the reaction CCHCCCH(C)O* → CCHCC* + CCHO* on Ru(10-15)
functional: r2SCAN+rVV10//rev-vdW-DF2
remark: not checked against measurements
reaction energy with each species adsorbed separately: -1.23 eV

m-hafnium oxide, $\mathrm{V_{Hf}}$-$\mathrm{H_{i}}$, charge -1, atom: Hf with 6 O at 2.03 to 2.21 Å, 3.5 Å from the defect
functional: r2SCAN ΔSCF
remark: such values missed their lab check, which had only other elements; the frozen core may make Hf's shifts 10 to 20% too large
Hf 4f BE shift vs. pristine crystal: -0.13 eV
Hf 4f BE shift due to initial-state effects, relative to the perfect lattice: -0.13 eV
final-state term of the Hf 4f CLS (referenced to the defect-free bulk): 0.00 eV

polar orthorhombic (Pca21) HfO2 with Al on 12.5% of the cation sites and compensating vacancies on 3.12% of the O sites, stress-free, one quasi-random Hf28Al4O62 cell
functional: r2SCAN+rVV10
remark: not checked against measurements; a more distorted form of the stress-free polar phase is lower
a-axis length: 5.248 Å
b lattice parameter: 4.973 Å
c: 5.027 Å

gas-phase reaction e + PtO → O⁺ + Pt + 2e
functional: PBE0-D3(BJ)//ωB97X-D3(BJ)
remark: not checked against measurements; includes a large, rough spin-orbit shift; a ground state's spin is unsure
thermochemical threshold E$_{th}$(0 K): 17.75 eV